First-principles data

Calculations on Au3SbTe (space group R3m) with r2SCAN+rVV10 yield a volume of 27.4 Å³ per atom.
Calculations on cubic Sc2Ir6P (space group Fm-3m) with DFT (r2SCAN) yield an interband ε2 (3 eV) of 20 and an interband ε2 (5 eV) of 10.
Calculations on CsCl-type LiPd (space group Pm-3m) with DFT (r2SCAN) yield an absorption of a small sphere in water (400 to 700 nm) of 23 μm²/μm³ and an absorption of a small sphere in water (700 to 1350 nm) of 7.4 μm²/μm³.
Calculations on tetragonal Mg5ZnIn2 (space group I4/mmm) with DFT (r2SCAN) yield a shear modulus of 20.2 GPa, a Young's modulus of 53.0 GPa, a Poisson ratio of 0.31, a density of 4.04 g/cm³, a hydrostatic bulk modulus of 46.2 GPa and a universal anisotropy index of 0.07.